Computed values

transition-state theory on rev-vdW-DF2//r2SCAN+rVV10 run on amorphous HfO2 surface bearing 6.7 OH groups per nm², reaction [C4H9S]* + HfCp2Me2 → Me* + [C4H9S]Hf(C5H5)2Me (HfCp2Me2 = bis(cyclopentadienyl)dimethylhafnium) at a full inhibitor layer of butanethiol (bound by BuSH + OH* → C4H9S* + H2O; 3.3 per nm²), 1.19 nm² cell, gas at 10 Pa (remark: not checked against measurements; an unconfirmed saddle; one patch of a glass that a learned potential made; the separated products may be too high; with estimated vibrations) finished: log10 of the net rate per site in s⁻¹, ignoring competing reactions (150 °C) = -11.7, log10 of the net rate per site in s⁻¹, ignoring competing reactions (250 °C) = -10.0, log10 of the net rate per site in s⁻¹, ignoring competing reactions (350 °C) = -8.9
transition-state theory on rev-vdW-DF2//r2SCAN+rVV10 run on hydrogen-terminated 4H-SiC(0001) surface with one H bonded to each topmost Si, reaction Si-H* + Hf(NMe2)4 → Si-Hf(NMe2)3* + HNMe2 (Hf(NMe2)4 = tetrakis(dimethylamido)hafnium), 0.98 nm² cell, gas at 10 Pa (remark: this method missed its lab check on sticking probabilities; from a constrained structure, not a true saddle; on the hexagonally stacked one of this polytype's two terraces; with estimated vibrations) finished: log10 of the net rate per site in s⁻¹, ignoring competing reactions (150 °C) = -11.0, log10 of the net rate per site in s⁻¹, ignoring competing reactions (250 °C) = -9.9, log10 of the net rate per site in s⁻¹, ignoring competing reactions (350 °C) = -9.2, log10 of the net rate per site in s⁻¹, ignoring competing reactions (450 °C) = -8.6
transition-state theory on optB88-vdW//r2SCAN+rVV10 run on clean Ru(0001) surface, reaction C4H9S* + H2 → BuSH + H* at a full inhibitor layer of butanethiol (bound by BuSH → C4H9S* + ½ H2; 5.7 per nm²), 1.57 nm² cell, gas at 10 Pa (remark: r2SCAN+rVV10 missed its lab check on layers' densities and losses; a higher saddle may lie on the way; a lower path may exist; the loss may only thin the layer; the saddle may be that of another motion) finished: log10 of the net rate per site in s⁻¹, ignoring competing reactions (150 °C) = -11.8, log10 of the net rate per site in s⁻¹, ignoring competing reactions (250 °C) = -7.9, log10 of the net rate per site in s⁻¹, ignoring competing reactions (350 °C) = -5.3, log10 of the net rate per site in s⁻¹, ignoring competing reactions (450 °C) = -3.4
transition-state theory on HSE06-D3(BJ)//r2SCAN+rVV10 run on amorphous Si3N4 with 4.3 NH2 and 4.3 NH per nm², reaction C6H5S* + H2 → PhSH + H* at a full inhibitor layer of benzenethiol (bound by PhSH + NH2* → C6H5S* + NH3; 3.4 per nm²), 1.16 nm² cell, gas at 10 Pa (remark: r2SCAN+rVV10 missed its lab check on layers' densities and losses; its edge-sharing tetrahedra may be unusually reactive; one patch of a glass that a learned potential made; the loss may only thin the layer; the slab has a lower form) finished: log10 of the net rate per site in s⁻¹, ignoring competing reactions (150 °C) = -23.6, log10 of the net rate per site in s⁻¹, ignoring competing reactions (250 °C) = -18.5, log10 of the net rate per site in s⁻¹, ignoring competing reactions (350 °C) = -15.1, log10 of the net rate per site in s⁻¹, ignoring competing reactions (450 °C) = -12.6
transition-state theory on r2SCAN+rVV10 run on amorphous SiO2 surface bearing 4.1 OH groups per nm², reaction O-H* + Ru(dmpd)2 → O-Ru(dmpd)* + Hdmpd (Ru(dmpd)2 = bis(2,4-dimethylpentadienyl)ruthenium) at a full inhibitor layer of acetic acid (bound by AcOH + OH* → C2H3O2* + H2O; 3.4 per nm²), 1.45 nm² cell, gas at 10 Pa (remark: not checked against measurements; from a constrained structure, not a true saddle; one patch of a glass that a learned potential made; the slab has a lower form; with estimated vibrations) finished: log10 of the net rate per site in s⁻¹, ignoring competing reactions (150 °C) = -11.5, log10 of the net rate per site in s⁻¹, ignoring competing reactions (250 °C) = -9.6, log10 of the net rate per site in s⁻¹, ignoring competing reactions (350 °C) = -8.3
transition-state theory on rev-vdW-DF2//r2SCAN+rVV10 run on bare Cu(111), reaction Ta(NMe2)5 → Ta(NMe2)4* + NMe2* (Ta(NMe2)5 = pentakis(dimethylamido)tantalum) at a full inhibitor layer of acetylacetone (enol) (bound by Hacac → C5H7O2* + ½ H2; 2.7 per nm²), less one molecule per cell,, 1.48 nm² cell, gas at 10 Pa (remark: not checked against measurements; an unconfirmed saddle; the inhibitors move aside, over an unknown barrier; the product can fall back, so it assumes a further step that takes 1 s; with estimated vibrations) finished: log10 of the net rate per site in s⁻¹, ignoring competing reactions (150 °C) = -25.5, log10 of the net rate per site in s⁻¹, ignoring competing reactions (250 °C) = -23.5, log10 of the net rate per site in s⁻¹, ignoring competing reactions (350 °C) = -22.1
transition-state theory on optB88-vdW//r2SCAN+rVV10 run on amorphous WO3, OH coverage 4.1 nm⁻² (native WOx model), reaction MoF6 → MoF5* + F*, 1.46 nm² cell, gas at 10 Pa (remark: r2SCAN+rVV10 missed its lab check on sticking probabilities; from a constrained structure, not a true saddle; one patch of a glass that a learned potential made; the product can fall back, so it assumes a further step that takes 1 s; with estimated vibrations) finished: log10 of the net rate per site in s⁻¹, ignoring competing reactions (150 °C) = -1.9, log10 of the net rate per site in s⁻¹, ignoring competing reactions (250 °C) = -4.0, log10 of the net rate per site in s⁻¹, ignoring competing reactions (350 °C) = -5.4, log10 of the net rate per site in s⁻¹, ignoring competing reactions (450 °C) = -6.4
transition-state theory on r2SCAN+rVV10 run on bare Si(100) slab with buckled Si–Si dimers in p(2×2) periodicity, reaction PH2(tBu) → PH2* + tBu* (PH2(tBu) = (tert-butyl)phosphine), 1.18 nm² cell, gas at 10 Pa (remark: this method missed its lab check on sticking probabilities; a higher saddle may lie on the way; a lower path may exist; with estimated vibrations) finished: log10 of the net rate per site in s⁻¹, ignoring competing reactions (150 °C) = -5.2, log10 of the net rate per site in s⁻¹, ignoring competing reactions (250 °C) = -1.8, log10 of the net rate per site in s⁻¹, ignoring competing reactions (350 °C) = 0.5, log10 of the net rate per site in s⁻¹, ignoring competing reactions (450 °C) = 1.0